Computed values

## amorphous InGaZnO4, In atom (bonded to 5 O; 3.52 Å from the defect) at interstitial H (charge -1; as H on metal; nearest metals Ga at 1.6 Å, Zn at 1.8 Å, Ga at 2.9 Å, In at 3.0 Å and Ga at 3.2 Å)
HSE06 on r2SCAN geometries results
remark: such values missed their lab check, which had only other elements; a learned potential made the glass; usually not the lowest form at this charge
¹¹⁵In NMR quadrupolar coupling parameter C_Q: 137 MHz